Calculated properties

At the DFT (PBE) level, C1 Ge2 Si1 (No. 25) (+1% uniaxial strain along [010]) shows an average DOS within approximately ±0.2 eV of the Fermi level of 0.224 states/eV per atom, an average Fermi velocity of 9.041 10⁵ m/s, a strain energy Es of 0.750 meV atom⁻¹ and a uniaxial tensile stress (negative in compression) of 1.489 GPa.
According to DFT (PBEsol), HfNb3N4 (hafnium niobium nitride) (No. 25) (+1.5% biaxial strain in the (010) plane, other dimensions held) has an average DOS within approximately ±0.2 eV of the Fermi level of 0.358 states/eV per atom, a strain energy Es of 11.07 meV atom⁻¹ and a mean in-plane normal stress in the tension-positive convention of 11.10 GPa.
At the LAK level, TiVMnFe intermetallic (No. 99) (at 2.5 GPa) (remark: doubtful: the average over energy may be far from the value at the Fermi level itself, and can even change the other way) shows an average DOS within approximately ±0.2 eV of the Fermi level of 0.200 states/eV per atom.
According to r2SCAN+rVV10, SnTiTe4 (tin titanium telluride) (No. 164) has an average DOS within approximately ±0.2 eV of the Fermi level of 0.376 states/eV per atom.
At the PBE+D3 level, ordered CdS0.5Se0.5 (No. 166) (remark: doubtful: the average over energy may be far from the value at the Fermi level itself, and can even change the other way) shows an average DOS within approximately ±0.2 eV of the Fermi level of 0.107 states/eV per atom.
At the DFT (r2SCAN) level, Mo4N3 (molybdenum nitride) (No. 139) (at 4 GPa) shows an average DOS within approximately ±0.2 eV of the Fermi level of 0.898 states/eV per atom.
According to rev-vdW-DF2, PtSnWSe6 (P3m1) (on the lattice of PtSnWS6) (remark: doubtful) has an average DOS within approximately ±0.2 eV of the Fermi level of 0.174 states/eV per atom.
According to DFT (LDA), SrTaNb2O6 (strontium tantalum niobium oxide) (No. 38) (-3% biaxial strain in the (100) plane, other dimensions held) has an average DOS within approximately ±0.2 eV of the Fermi level of 0.406 states/eV per atom, a strain energy Es of 36.40 meV atom⁻¹ and a mean in-plane normal stress in the tension-positive convention of -16.76 GPa.